Compound & Symmetry & System & Functional & Remark & Result & measured \\
\hline
KNa$_2$VO$_4$(100) & No. 121 & slab thickness = 8.6 Å & HSE03 & - & computed direct gap E$_g$,dir 4.588 eV & - \\
Ba$_4$PbAt$_4$ & - & (001)-oriented slab, thickness ≈ 11 Å, indices referred to the ordered cell, I substituted for the outermost At & HSE06 & - & computed direct gap E$_g$,dir 0.841 eV & - \\
IrAsTe(001) & No. 14 & slab thickness = 12.4 Å & HSE06 & - & computed direct gap E$_g$,dir 0.758 eV & - \\
ordered Mg$_{0.5}$Cd$_{0.5}$O(010) & No. 59 & slab thickness = 6.7 Å & HSE06 & - & computed direct gap E$_g$,dir 2.967 eV & - \\
Li$_2$NbO$_3$(010) & No. 12 & slab thickness = 8.8 Å & HSE06 & - & computed direct gap E$_g$,dir 2.723 eV & - \\
orthorhombic Sb$_2$Se$_3$ & No. 62 & 2D form, 2L & LDA & - & computed direct gap E$_g$,dir 0.785 eV & bulk Sb2Se3 (orthorhombic, Pnma): smallest direct gap = 1.17 eV (298 K) \\
Ba$_2$MgBi$_2$ & No. 36 & - & LDA & - & computed direct gap E$_g$,dir 0.378 eV & - \\
CsZnAs & P-6m2 & - & HSE06 & - & computed direct gap E$_g$,dir 1.056 eV; harmonic mean of the directional hole effective masses 0.199 mₑ & - \\
Y2ScInN4 & Pmm2 & - & HSEsol & - & computed direct gap E$_g$,dir 1.502 eV & - \\
InAl$_2$BAs$_4$(11$\bar{2}$0) & No. 160 & slab thickness = 9.8 Å & HSE12 & - & computed direct gap E$_g$,dir 1.554 eV & - \\
Pb$_2$SnSSe$_2$ & No. 164 & - & HISS & - & computed direct gap E$_g$,dir 0.540 eV & - \\
Ga$_3$N$_2$P & No. 5 & - & OFR2 & - & computed direct gap E$_g$,dir 0.953 eV & - \\
Ca$_2$ZnNAs & No. 11 & - & HSE06 & - & computed direct gap E$_g$,dir 1.649 eV & - \\
Sr$_2$RuH$_6$(110) & No. 225 & slab thickness = 8.0 Å & TM & - & computed direct gap E$_g$,dir 1.743 eV & - \\
SrS$_3$(100) & No. 113 & slab thickness = 6.7 Å & HSE06 & - & computed direct gap E$_g$,dir 2.626 eV & - \\
HfSnO$_4$ & - & (001)-oriented slab, thickness ≈ 10 Å, indices referred to the ordered cell, Se substituted for the outermost O & HSEsol & - & computed direct gap E$_g$,dir 0.855 eV & - \\
NaAgF$_2$(100) & No. 12 & slab thickness = 8.2 Å & HSEsol & - & computed direct gap E$_g$,dir 4.082 eV & - \\
cubic ZnO$_2$(001) & - & slab thickness = 7.3 Å & HSE12 & - & computed direct gap E$_g$,dir 4.567 eV & - \\
BiAlO$_3$(001) & No. 54 & slab thickness = 4.9 Å & GGA-PBEsol & - & computed direct gap E$_g$,dir 2.281 eV & - \\
MgCN2 & R-3m & (10-10) surface, 5.6 Å film & LDA & doubtful: the cells may differ in a second way, such as a distortion that only some of them made, so their differences needn't come from the stated change & computed direct gap E$_g$,dir 1.366 eV & - \\
ordered ZnS$_{0.4}$Te$_{0.6}$(100) & No. 119 & slab thickness = 8.2 Å & HSE06 & - & computed direct gap E$_g$,dir 2.380 eV & - \\
Mg2Nb2O7 & C2/m & (010) surface, 8.7 Å film & HSE06 & - & computed direct gap E$_g$,dir 5.391 eV & - \\
MgZn$_2$P$_2$ & - & (11$\bar{2}$0)-oriented slab, thickness ≈ 8 Å, indices referred to the ordered cell, Cd substituted for the outermost Zn & optB88-vdW & - & computed direct gap E$_g$,dir 0.406 eV & - \\
ordered InGaS$_{0.5}$Te$_{2.5}$ & No. 8 & - & HISS & - & computed direct gap E$_g$,dir 1.016 eV & - \\